Calculated properties

1. P63/mmc WSe2(0001) on I-42d ZnSnP2(101): r2SCAN+rVV10 ideal work of separation 0.225 J m-2, shortest interatomic distance across the interface 3.07 Å, interface dipole potential step ΔV -0.176 eV
2. Pm-3m PdCu3(111) on R-3m Bi2Te3(0001): r2SCAN+rVV10 (remark: this method failed a lab check: work of separation) ideal work of separation 1.14 J m-2